Calculated properties

Tl2CoI4 (P21) was studied in r²SCAN+U+rVV10, where its D_calc equals 5.97 g/cc and its formation energy with respect to competing phases equals -4 meV atom⁻¹. Within r²SCAN+U, TlCoF6 (Fm-3m) is found to have a D_calc of 4.67 g/cc. Within r²SCAN+rVV10, CsVTe2 (C2/c) is found to have a D_calc of 4.64 g/cc, a formation energy with respect to competing phases of 50 meV atom⁻¹ and a cohesive energy per atom of 3.50 eV atom⁻¹. Ni3(SeO3)3·H2O (P-1) was studied in r²SCAN+U, where its D_calc equals 4.32 g/cc and its formation energy with respect to competing phases equals -2 meV atom⁻¹. Within DFT (r2SCAN), MgV2O4 (#141) is found to have a D_calc of 4.27 g/cc, a formation energy with respect to competing phases of -26 meV atom⁻¹ and a cohesive energy per atom of 5.97 eV atom⁻¹. In the lab, MgV2O4 (spinel, Fd-3m) shows a density of 4.246 g/cm³ (X-ray density). BaNiF6 (#166) was studied in r²SCAN+rVV10, where its D_calc equals 4.88 g/cc, its formation energy with respect to competing phases equals -141 meV atom⁻¹ and its cohesive energy per atom equals 4.38 eV atom⁻¹. InSiI5 (P21/m) was studied in r²SCAN+rVV10, where its D_calc equals 4.34 g/cc, its formation energy with respect to competing phases equals 38 meV atom⁻¹ and its cohesive energy per atom equals 2.57 eV atom⁻¹. MoOs2Ir (#63) was studied in DFT (r2SCAN), where its D_calc equals 19.33 g/cc, its formation energy with respect to competing phases equals -26 meV atom⁻¹, its cohesive energy per atom equals 7.46 eV atom⁻¹ and its density of states at the Fermi energy equals 0.43 per eV per atom. Within r²SCAN+U, RbMnFeF6 (#74) is found to have a D_calc of 3.53 g/cc and a formation energy with respect to competing phases of 6 meV atom⁻¹. SiOI2 (Cmc21) was studied in r²SCAN+rVV10, where its D_calc equals 3.47 g/cc, its formation energy with respect to competing phases equals 75 meV atom⁻¹ and its cohesive energy per atom equals 3.96 eV atom⁻¹. Within DFT (r2SCAN), GdRh3C (#221) is found to have a D_calc of 10.98 g/cc, a formation energy with respect to competing phases of 8 meV atom⁻¹, a cohesive energy per atom of 6.09 eV atom⁻¹ and a density of states at the Fermi energy of 0.11 per eV per atom. Li2VO3 (#2) was studied in r²SCAN+U, where its D_calc equals 3.65 g/cc and its formation energy with respect to competing phases equals 31 meV atom⁻¹. Within r²SCAN+U, MnVF6 (#2) is found to have a D_calc of 3.44 g/cc. Within DFT (r2SCAN), Na3Rh4Ge4 (I-43m) is found to have a D_calc of 6.07 g/cc, a cohesive energy per atom of 4.17 eV atom⁻¹ and a density of states at the Fermi energy of 0.41 per eV per atom. TiNiBe4 (Cmmm) was studied in DFT (r2SCAN), where its D_calc equals 4.02 g/cc, its cohesive energy per atom equals 4.37 eV atom⁻¹ and its density of states at the Fermi energy equals 0.51 per eV per atom. InSnIBr2 (#8) was studied in DFT (r2SCAN), where its D_calc equals 3.94 g/cc, its formation energy with respect to competing phases equals 61 meV atom⁻¹ and its cohesive energy per atom equals 2.58 eV atom⁻¹. Within DFT (r2SCAN), TiO2(B) is found to have a D_calc of 3.67 g/cc, a formation energy with respect to competing phases of 71 meV atom⁻¹ and a cohesive energy per atom of 6.71 eV atom⁻¹. Experimentally, it has a density of 3.73 g/cm³ (TiO2(B), monoclinic). Experimentally, TiO2 (phase not stated) has a cohesive energy of 436 kcal/mol, or 6.3 eV per atom (298 K). NaMnCl3 (R-3) was studied in r²SCAN+U, where its D_calc equals 2.61 g/cc and its formation energy with respect to competing phases equals 5 meV atom⁻¹. In the lab, it shows a density of 2.62 g/cm³ (ilmenite type, 293 K, immersion in toluene). CsRb3Cl4 (R-3m) was studied in r²SCAN+rVV10, where its D_calc equals 3.01 g/cc, its formation energy with respect to competing phases equals 16 meV atom⁻¹ and its cohesive energy per atom equals 3.35 eV atom⁻¹. Within DFT (r2SCAN), KAgS (#129) is found to have a D_calc of 4.20 g/cc, a formation energy with respect to competing phases of 41 meV atom⁻¹ and a cohesive energy per atom of 2.99 eV atom⁻¹. NaCuMnS2 (#129) was studied in DFT (r2SCAN), where its D_calc equals 3.40 g/cc, its formation energy with respect to competing phases equals 123 meV atom⁻¹, its cohesive energy per atom equals 3.67 eV atom⁻¹ and its density of states at the Fermi energy equals 0.44 per eV per atom. B20 MnSi (spin-unpolarized) was studied in DFT (r2SCAN), where its D_calc equals 6.23 g/cc, its cohesive energy per atom equals 4.16 eV atom⁻¹ and its density of states at the Fermi energy equals 1.119 per eV per atom. As measured, MnSi (cubic, P213) has a density of 5.85 g/cm³ (theoretical density). Within r²SCAN+rVV10, CaMnIrO6 (P21) is found to have a D_calc of 6.40 g/cc, a formation energy with respect to competing phases of 139 meV atom⁻¹, a cohesive energy per atom of 5.07 eV atom⁻¹ and a density of states at the Fermi energy of 0.06 per eV per atom. RbGeBr3 (#198) was studied in r²SCAN+rVV10, where its D_calc equals 3.45 g/cc, its formation energy with respect to competing phases equals 49 meV atom⁻¹ and its cohesive energy per atom equals 3.01 eV atom⁻¹. Within PBE+U, PtVO4 (#109) is found to have a D_calc of 8.06 g/cc. LaNiP (#194) was studied in DFT (r2SCAN), where its D_calc equals 6.61 g/cc, its formation energy with respect to competing phases equals -56 meV atom⁻¹, its cohesive energy per atom equals 5.27 eV atom⁻¹ and its density of states at the Fermi energy equals 0.37 per eV per atom. Within DFT-PBEsol, TiMnH4 (#123) is found to have a D_calc of 4.81 g/cc and a density of states at the Fermi energy of 0.31 per eV per atom. Within DFT (r2SCAN), Ni3FeS4 (#164) is found to have a D_calc of 5.24 g/cc, a formation energy with respect to competing phases of 26 meV atom⁻¹, a cohesive energy per atom of 4.28 eV atom⁻¹ and a density of states at the Fermi energy of 0.20 per eV per atom. YInSe2Br2 (#25) was studied in r²SCAN+rVV10, where its D_calc equals 4.92 g/cc, its formation energy with respect to competing phases equals 82 meV atom⁻¹ and its cohesive energy per atom equals 4.01 eV atom⁻¹. Within DFT (r2SCAN), W3ReB4 (#44) (spin-unpolarized) is found to have a D_calc of 15.81 g/cc, a cohesive energy per atom of 7.32 eV atom⁻¹ and a density of states at the Fermi energy of 0.37 per eV per atom. Within r²SCAN+rVV10, CsMgPdF5 (#63) is found to have a D_calc of 5.15 g/cc, a formation energy with respect to competing phases of 100 meV atom⁻¹ and a cohesive energy per atom of 4.15 eV atom⁻¹. Within r²SCAN+U+rVV10, AgMnRuBr6 (#149) is found to have a D_calc of 5.30 g/cc.